DFT results

HSE06 predicts that RbPbF3 (R3c) has a calculated VBM–CBM gap of 5.07 eV.